DFT results

1. HgBe3O4 (Pca21): r2SCAN+rVV10 volume per atom 8.8 Å³/atom
2. N₄Sc₂Sn₃ (P3m1, #156): r2SCAN+rVV10 volume per atom 17.7 Å³/atom
3. LaMn2PN (Cmcm): r²SCAN volume per atom 15.6 Å³/atom
4. Cu₂Se₃ (P2₁/m, #11): r2SCAN+rVV10 volume per atom 21.8 Å³/atom
5. Au₂P₂S₆ (R3̄m, #166): r²SCAN volume per atom 65.5 Å³/atom
6. Mn₃Ti₂Zr₃ (R3m, #160): r²SCAN volume per atom 17.9 Å³/atom
7. N₅TaW₂ (P2₁/c, #14): r²SCAN volume per atom 10.3 Å³/atom
8. As₄Co₃CuTa (P2₁/m, #11): r2SCAN+rVV10 volume per atom 13.9 Å³/atom